Simulation summary

formula	symmetry	method	result
Pt2Mn	Cmcm	r2SCAN	sizes of spin moments (with spin-orbit coupling, Mn) 4.01 μB
SnCu2AgF8	C2/m	r2SCAN+U	sizes of spin moments (with spin-orbit coupling, Cu) 0.42 μB; net spin moment (with spin-orbit coupling) 0.99 μB per formula unit
VTl3Sb3Se8	R-3m	r2SCAN+rVV10	sizes of spin moments (with spin-orbit coupling, V) 1.85 μB
MnRh2Ir5	I4/mmm	r2SCAN	sizes of spin moments (with spin-orbit coupling, Mn) 3.38 μB; sizes of spin moments (with spin-orbit coupling, Rh) 0.27 μB; sizes of spin moments (with spin-orbit coupling, Ir) 0.14 μB; net spin moment (with spin-orbit coupling) 2.13 μB per formula unit
IrCoSc2	P4/mmm	r2SCAN	sizes of spin moments (with spin-orbit coupling, Sc) 0.22 μB; sizes of spin moments (with spin-orbit coupling, Co) 1.24 μB; net spin moment (with spin-orbit coupling) 0.26 μB per formula unit
BaNpTcO6	P312	r2SCAN+U	sizes of spin moments (with spin-orbit coupling, Np) 1.21 μB; sizes of spin moments (with spin-orbit coupling, Tc) 1.57 μB
Ga2CoI8	C2/m	r2SCAN+U+rVV10	sizes of spin moments (with spin-orbit coupling, Co) 2.63 μB
UOICl	R3m	r2SCAN+rVV10	sizes of spin moments (with spin-orbit coupling, U) 1.49 μB; net spin moment (with spin-orbit coupling) 1.88 μB per formula unit
Fe2MnTaC	P4/mmm	r2SCAN	sizes of spin moments (with spin-orbit coupling, Mn) 1.04 μB; sizes of spin moments (with spin-orbit coupling, Fe) 1.73 μB
PuCa2K3O6	C2/m	r2SCAN+U	sizes of spin moments (with spin-orbit coupling, Pu) 2.63 μB; net spin moment (with spin-orbit coupling) 2.84 μB per formula unit
Pa2ClF8	C2/m	r2SCAN	sizes of spin moments (with spin-orbit coupling, Pa) 0.32 μB; net spin moment (with spin-orbit coupling) 0.85 μB per formula unit
NbTa6Ti	Amm2	r2SCAN	sizes of spin moments (with spin-orbit coupling, Ti) 0.74 μB
Al3CrHf3Ge2	P-62m	r2SCAN	sizes of spin moments (with spin-orbit coupling, Cr) 2.10 μB
PuNa2Se3	C2/m	r2SCAN+rVV10	sizes of spin moments (with spin-orbit coupling, Pu) 3.98 μB
CoTa	Pnma	r2SCAN	sizes of spin moments (with spin-orbit coupling, Co) 0.97 μB
NpLi2GeSe4	P2/m	r2SCAN	sizes of spin moments (with spin-orbit coupling, Np) 2.91 μB